crystal & space group & case & theory & remark & theoretical band gap [eV] & observed \\
\hline
trigonal PtI$_3$ & No. 150 & - & PBEsol & - & 0.00 & - \\
monoclinic Zr$_2$IrP & No. 11 & (001) surface, 14.1 Å film & PBEsol & - & 0.00 & - \\
orthorhombic Fe$_6$In$_2$Sn$_3$Pb & No. 44 & - & PBEsol & not the ground state & 0.00 & - \\
InGa3AsSb3 & R3m & (11-20) surface, 4.3 Å film & HISS & - & 1.88 & - \\
cubic PdIn & No. 198 & (001) surface, 5.2 Å film & HSE06 & - & 0.00 & bulk PdIn (B2, Pm-3m): band gap = 0 eV (a metal, no gap) \\
monoclinic Ag$_2$AlTe$_3$ & No. 9 & (010) surface, 13.3 Å film & HISS & - & 0.00 & - \\
tetragonal LaIrRhAs$_2$ & No. 129 & (100) surface, 8.6 Å film & HSE06 & - & 0.00 & - \\
Mn$_3$N & - & (11$\bar{2}$0) thin film, about 8 Å thick & PBEsol & doubtful & 0.00 & - \\